DFT results

At the DFT-r2SCAN level, trigonal SrHf2N3 (P-3m1, trigonal) shows a bulk modulus of 196 GPa.